First-principles data

r²SCAN+rVV10 gives Ag4SnTe5 in I4/m a density of 7.77 g/cm³, an energy above competing phases of 37 meV/atom, a cohesive energy of 2.95 eV/atom and a states at Fermi level of 0.51 per eV per atom.